Calculated properties

crystal, case, theory, remark, charge state stable for all Fermi levels in the Ge band gap [e]
Ge_3≡Ge• + F near the GeO2/Ge(001) interface, 1.5 Å into the Ge from interface 2, r²SCAN, one site in one model; shallow levels aren't counted; a lower structure may be missing, 0.00